Calculated properties

compound & symmetry & case & method & remark & result \\
\hline
monoclinic HfO₂ & P2₁/c & Ru at an interstitial site & DD-RSH-CAM & a lower state may be missing; this method missed its lab check & lowest stable charge -2 e \\
Hf₀.₅Zr₀.₅O₂ (polar orthorhombic Pca2₁) doped with Y on 6.25% of the cation sublattice and charge-balanced by vacancies on 1.56% of O sites & - & single-domain (001) epitaxial film at 0% in-plane biaxial strain, single Hf₁₅Zr₁₅Y₂O₆₃ SQS, 1 ∥ long axis, 3 ∥ polarization defined relative to the fluorite phase & r²SCAN+rVV10 & not checked against measurements & elastic constant C11 374 GPa; elastic constant C22 386 GPa; elastic constant C33 380 GPa; elastic constant C23 127 GPa; elastic constant C13 116 GPa; elastic constant C12 150 GPa \\
SrZrO₃ perovskite & - & single-domain (111) film, -2% epitaxial strain, P21/c phase, pseudocubic setting a ≤ b ≤ c, T = 0 K, fixed strain & PBEsol & not checked against measurements & permittivity between fields of ±1 MV/cm (normal to the film) 36.2; polarization induced by 1 MV/cm (normal to the film) 3.12 μC/cm²; energy density stored at 1 MV/cm (normal to the film) 1.56 J/cm³ \\
La₂Si₂O₇ in the amorphous state & - & reaction La-O + H2O → La-OH + H-O of one molecule with one La-O bond, reaction at one typical 2.43 Å bond, where the attacked La has 8 O ligands and the departing O binds 1 Si and 2 La at 108° and 157° to that bond & r²SCAN on r²SCAN+rVV10 geometries & the same calculation in r2SCAN+rVV10 missed its lab check on reaction energies; a learned potential made the glass; other bonds change too; the search is unsure in glasses with a metal & reaction energy (from the free gas and the empty glass, negative if favourable) -0.13 eV \\
clean Mo(110) compared with amorphous SiO₂ with an OH density of 4.1 nm⁻² & - & initial uptake of Si(NCO)4 with no inhibitor, partial pressure of the precursor: 10 Pa & transition-state theory on rev-vdW-DF2//r²SCAN+rVV10 (no better than guessing on published processes) & this method missed its lab check on sticking probabilities; first steps on ideal surfaces, not a film's selectivity; one patch of a glass that a learned potential made; the reference surface relaxed to a lower form; the slab has a lower form; this approach missed its lab check on selectivity; uptake on Mo(110) may be too high & log10 of the uptake rate on Mo(110) over that on SiO2 (150 °C) 11.0; log10 of the uptake rate on Mo(110) over that on SiO2 (250 °C) 10.4; log10 of the uptake rate on Mo(110) over that on SiO2 (350 °C) 10.0 \\
Mo1 Si2 & I4/mmm & C11b structure, uniaxial strain perpendicular to (100), in-plane lattice parameters fixed & r2SCAN & - & longitudinal modulus (at small strain) 422 GPa \\
isolated AlN(101̄0) slab of 6 cation planes built from the P6_3mc wurtzite phase & - & 2×1 slab, coverage of 1 H₂O per 31 Å² on each face & one-shot HSE06 on r²SCAN+rVV10 orbitals and geometries & the same calculation in r2SCAN+rVV10 missed its lab check & surface energy (mean of both faces, relative to the crystal and free H2O at 0 K) 0.49 J/m2; energy change from the bare film (per H2O taken up, negative if favorable) -3.613 eV \\
clean Si(001)-(2×1) under −3.0% biaxial strain & - & reaction C (adatom) + Si (top layer) → C (top layer) + Si (adatom) (an adatom's exchange into the top layer), 2.22 nm² supercell & HSE06-D3(BJ)//r²SCAN+rVV10 & not checked against measurements & activation barrier 1.09 eV; reverse barrier 1.70 eV \\
cyclo[C(CH2CH3)(SiCl2)CHCHCHCH] adsorbed on Si-terminated CoSi2(111) & - & - & optB88-vdW//rev-vdW-DF2 & the same calculation in rev-vdW-DF2 missed its lab check & formation energy (against CH4(g), SiH4(g), HCl(g) and H2(g)) 4.18 eV \\
Ir(MeCp)(cod) adsorbed on Ir(111) & - & cod: 1,5-cyclooctadiene & detailed balance with unit sticking on optB88-vdW//rev-vdW-DF2 & the same calculation in rev-vdW-DF2 missed its lab check on binding energies & log10 of the desorption rate constant in s⁻¹ (200 °C) 3.3; log10 of the desorption rate constant in s⁻¹ (300 °C) 5.9; log10 of the desorption rate constant in s⁻¹ (400 °C) 7.6 \\
ordered Ge₀.₂₅Si₀.₇₅ & P4̄m2 & Hf substitutional on Ge, atomically ordered alloy & r²SCAN with HSE06 band edges & this method missed its lab check & only stable charge 0.00 e \\
dissociation step *cyclo[CH(SiI₃)CHCHCHCH] → *C5H5 + *SiI₃ on TiSi₂(021) (C49 phase, Si-terminated, axes a < c < b) & - & - & harmonic transition-state theory on rev-vdW-DF2 & this method missed its lab check on barriers; the surface itself rearranges; an adsorbate has partly split & log10 of the backward rate constant in s⁻¹ (300 °C, per site at unit coverages) -0.3 \\
gaseous WI3 & - & - & ωB97M(2)//PBE0-D3(BJ) & - & energy of the broken-symmetry doublet relative to the quartet 59.2 kJ/mol \\
a-InGaZnO₄ model prepared by cooling at 270 K/ps & - & Ga atom (neighbours O at 1.89, 1.92, 1.95 and 2.01 Å; H at 1.67 Å; nearest metal Ga at 3.00 Å; 1.67 Å from the defect) at interstitial H (charge -1; as H on metal; nearest metals Ga at 1.7 Å, Zn at 1.8 Å, Zn at 2.6 Å, In at 3.0 Å and Ga at 3.1 Å) & LAK on r²SCAN geometries & such values missed their lab check; a learned potential made the glass; usually not the lowest form at this charge & quadrupole coupling C_Q of ⁷¹Ga 19.6 MHz; field-gradient asymmetry η 0.64 \\
Rh(CH₂CHCH₂)₃(ads) → Rh(CH₂CHCH₂)₂(ads) + CH₂CHCH₂(ads) on Rh(211) & - & - & r²SCAN+rVV10//rev-vdW-DF2 & the same calculation in rev-vdW-DF2 missed its lab check; it probably has a faster way to split; DFT didn't follow the whole path; the slab's lower magnetic state isn't used & activation barrier from the adsorbed reactant 0.22 eV; energy of the transition state relative to the gas-phase reactant -4.77 eV \\
gas-phase reaction Ni(PMe3)4 → Ni(PMe3)3 + PMe3 & - & - & a collision-limit estimate on ωB97M(2)//PBE0-D3(BJ) & not checked against measurements & log10 of an upper bound on the high-pressure rate constant in s⁻¹ (200 °C) 1.6; log10 of an upper bound on the high-pressure rate constant in s⁻¹ (300 °C) 5.1; log10 of an upper bound on the high-pressure rate constant in s⁻¹ (400 °C) 7.6 \\